Computed values

Q: What does r2SCAN give for aluminium niobate (No. 13)?
A: The mean bond length between the Al site and its 8 nearest neighbours is 2.179 Å.